r²SCAN run on Ba2Au5Ge3 (P-4m2), point defect Ar_i^0, relative to the pure elements, supercell of 30 atoms finished: E_f = 3.7 eV
HSE run on C14 Laves phase ScTc2 (P6_3/mmc), point defect V_Sc^0, 36-atom host supercell, Sc-rich regime (remark: doubtful: it includes the strain energy of another functional's geometry) finished: E_f = 4.7 eV
MACE-MPA-0 (machine-learned potential) run on Ba3GaO5 (I4/mcm), point defect V_Ba^0 (8-fold site), relative to the pure elements, supercell of 36 atoms finished: E_f = 7.9 eV
HSE run on BaPtPdIn2 (P4/nmm), point defect V_In^0 (4-fold site), relative to the pure elements, supercell of 30 atoms (remark: doubtful: it includes the strain energy of another functional's geometry) finished: E_f = 1.9 eV
BEEF-vdW run on MgRh2PdB (P4/mmm), point defect Rh_Mg^0, relative to the pure elements, supercell of 30 atoms (remark: doubtful: it includes the strain energy of another functional's geometry) finished: E_f = 2.4 eV
r²SCAN+rVV10 run on Y2FeZnC (P4/mmm), point defect V_C^0, relative to the pure elements, supercell of 30 atoms (remark: doubtful: the cells may be in different spin or electronic states, so their differences needn't come from the stated change) finished: E_f = 0.4 eV
GAM run on Pt6AuGa (P4/mmm), point defect V_Pt^0 (next to 4 Au and 8 Pt), relative to the pure elements, supercell of 32 atoms (remark: doubtful: it includes the strain energy of another functional's geometry) finished: E_f = 1.1 eV
vdW-DF2 run on CoAl6Si2 (P31m), neutral Al-on-Si antisite, 27-atom cell, from the pure elements (remark: doubtful: it includes the strain energy of another functional's geometry) finished: E_f = 0.1 eV
GGA-PBEsol run on Sc4Rh3Cu (P4/mmm), neutral Cu vacancy, 32-atom cell, from the pure elements (remark: doubtful) finished: E_f = 1.2 eV
GGA-PBEsol run on TaRh2 (P6_3/mmc), point defect V_Rh^0 (14-fold site), 36-atom host supercell, Rh-rich regime finished: E_f = 2.3 eV
GGA-PBEsol run on BaRh2B2 (I4/mmm), point defect V_Ba^0, relative to the pure elements, supercell of 25 atoms finished: E_f = 3.0 eV
r²SCAN run on In7P2Sb5 (P1), point defect V_In^0 (site 2 of 7), relative to the pure elements, supercell of 28 atoms finished: E_f = 3.0 eV
SevenNet-l3i5 (machine-learned potential) run on HfZr6N7 (C2/m), point defect Hf_Zr^0 (site 3 of 3), relative to the pure elements, supercell of 28 atoms finished: E_f = -0.2 eV
HSE run on Rb3NaRu2O8 (P-3m1), point defect V_Ru^0, relative to the pure elements, supercell of 42 atoms (remark: doubtful: it includes the strain energy of another functional's geometry) finished: E_f = 10.6 eV
SCAN+rVV10 run on BaCa2As2O8 (R-3), neutral O vacancy (2-fold site), 26-atom cell, from the pure elements (remark: doubtful: it includes the strain energy of another functional's geometry) finished: E_f = 2.9 eV
r²SCAN run on Ca4MgTe5 (R-3m), point defect V_Ca^0 (site 2 of 2), relative to the pure elements, supercell of 30 atoms finished: E_f = 5.7 eV